Q: What does DFT (r2SCAN) give for the (010) surface of Sc3C2 (Fddd)?
A: The work function φ is 3.44 eV.

Q: What does a hydrogen-like model (on r2SCAN's band mass) give for F on O's site in NaNbO3 (R3c) (remark: a hydrogen-like estimate)?
A: The dopant donor level below the CBM is 0.02 eV and the ionization energy of the deepest defect level, measured from the nearer band edge is 0.02 eV.

Task: estimate the DFT (r2SCAN) result for Ba11As4Se5 (Cc).
Answer: mass per unit volume 5.02 g/cm³ and energy of cohesion 4.15 eV atom⁻¹

Task: estimate the DFT (r2SCAN) result for a (10-12)-oriented Mn2Ni3Ga surface (P6_3/mmc).
Answer: work function φ 4.22 eV

Q: What does DFT (r2SCAN) give for Ba24Zr3RuO31S (P4mm)?
A: The G is 34 GPa and the Young's modulus is 89 GPa.

Task: estimate the r2SCAN+rVV10 result for CdSe2 (Pbca).
Answer: atomic volume 24.7 Å^3/atom

Task: estimate the HSE06+D3 result for zincblende magnesium telluride.
Answer: net magnetization 0.00 Bohr magnetons per atom

Q: What does r2SCAN+rVV10 give for Sr4Ga2O6Te (I4/mmm)?
A: The net magnetization is 0.00 Bohr magnetons per atom.

Q: What does r2SCAN+U give for CaCeAlGeO6 (R3)?
A: The ΔEf is -3.13 eV atom⁻¹.

Task: estimate the an optimally tuned hybrid (PBE-based) result for Li3Ti3Ta5Ir8Si8 (R3m).
Answer: tuned SR EXX fraction 8.7 % and spread of the WF selected for tuning 2.59 Å²

Q: What does hybrid DFT (HSE06) give for Zn12ScZrTi4O7N11 (Pm)?
A: The calculated smallest direct gap is 1.98 eV, the mass per unit volume is 5.30 g/cm³ and the energy above the lowest-energy combination of other phases is 44 meV atom⁻¹.

Task: estimate the r2SCAN+rVV10 result for a neutral Ag vacancy in Ag4PbMg13In2Te20 (P1).
Answer: change in net magnetic moment per vacancy 0.00 μB

Task: estimate the derived from a search for surface states (r2SCAN+rVV10) result for Mg9Sb2AsN3 (P4/mmm) (remark: may differ on a face or cut of like energy).
Answer: surface band gap as a percentage of the bulk gap at the semi-local level 73 %

Task: estimate the DFT (r2SCAN) result for a (101)-oriented Pt3Ga2GeSi3 surface (Imm2).
Answer: E_surf 0.95 J m-2

Q: What does hybrid DFT (HSE06) give for GdYSiO5 (P2_1/c)?
A: The atomic volume is 12.7 Å^3/atom.

Q: What does DFT (r2SCAN) give for silver niobium oxide (C2/m)?
A: The bulk modulus is 66 GPa.

Q: What does hybrid DFT (HSE06) give for MgTi3V2Si2O16 (P2_1/c)?
A: The calculated band gap is 4.16 eV.

Task: estimate the r2SCAN+U result for a neutral O vacancy in CoSc2O4 (Fd-3m) (O-rich).
Answer: defect formation enthalpy ΔHf 6.75 eV

Q: What does DFT (r2SCAN) give for Cs2Mg2RhSb3O12 (P-4)?
A: The mass per unit volume is 5.05 g/cm³, the energy above the lowest-energy combination of other phases is -11 meV atom⁻¹ and the energy of cohesion is 4.47 eV atom⁻¹.

Task: estimate the DFT (r2SCAN) result for BiAl(BO3)2 (P-31c).
Answer: G 77 GPa and Young's modulus 202 GPa

Task: estimate the DFT (r2SCAN) result for KU2S2F4 (I4/mmm).
Answer: atomic volume 17.4 Å^3/atom

Q: What does r2SCANh give for NaBi7Sc8(BO3)16 (R-3)?
A: The mass per unit volume is 5.16 g/cm³ and the energy above the lowest-energy combination of other phases is 31 meV atom⁻¹.

Task: estimate the r2SCAN+rVV10 result for the (3-2-12) surface of Pb6YTe7 (R-3).
Answer: E_surf 0.33 J m-2

Q: What does DFT (r2SCAN) give for a (010)-oriented AlVSiO5 surface (Pnma)?
A: The VBM depth below vacuum is 6.49 eV.

Task: estimate the DFT (r2SCAN) result for GaSiAs (Pmn2_1).
Answer: mass per unit volume 4.38 g/cm³, energy above the lowest-energy combination of other phases 32 meV atom⁻¹ and energy of cohesion 3.73 eV atom⁻¹

Task: estimate the hybrid DFT (HSE06) result for CaAl3BO7 (C2).
Answer: calculated smallest direct gap 5.97 eV, mass per unit volume 2.96 g/cm³ and energy above the lowest-energy combination of other phases 74 meV atom⁻¹

Task: estimate the DFT (r2SCAN) result for TiTaAl2 (P4/mmm).
Answer: root mean square Fermi velocity 6.03 10⁵ m/s, intraband plasma frequency for a-axis polarisation 5.53 eV, plasma energy along the b direction 5.53 eV and plasma frequency along the c axis 5.72 eV

Task: estimate the RPBE result for gadolinium digermanate (Fd-3m) (compare: structure).
Answer: GGA-RPBE energy gap 2.32 eV

Task: estimate the hybrid DFT (HSE06) result for AgZn2GaSe4 (I-42m).
Answer: calculated band gap 1.84 eV

Q: What does DFT (r2SCAN) give for NaHf5Ti2Si7Te7 (C2/m)?
A: The ΔEf is -0.77 eV atom⁻¹.

Q: What does r2SCAN+U+rVV10 give for PdV2F12 (P2_1)?
A: The energy cost of exfoliation per unit area (ΔE_exf) is 13.6 meV/Å^2.

Task: estimate the DFT (r2SCAN) result for HgIn2GeN4 (I-42m).
Answer: mass per unit volume 7.99 g/cm³, energy above the lowest-energy combination of other phases 181 meV atom⁻¹ and energy of cohesion 3.46 eV atom⁻¹